{"compound": "C interstitial inside the layer of free-standing monolayer 2H-MoSe2", "method": "hybrid DFT (HSE06)", "remark": "the same atoms are lower as another defect; not checked against measurements", "formation energy when neutral (from graphite) [eV]": 3.87}
{"compound": "Br on Te's site in free-standing monolayer 2H-MoTe2", "method": "r2SCAN+rVV10", "remark": "a lower bound, as the guest's own compounds aren't counted; not checked against measurements", "neutral defect formation energy under Mo-rich conditions, with μ_Br referenced to solid Br [eV]": 0.31, "neutral defect formation energy under Te-rich conditions, with μ_Br referenced to solid Br [eV]": 0.64}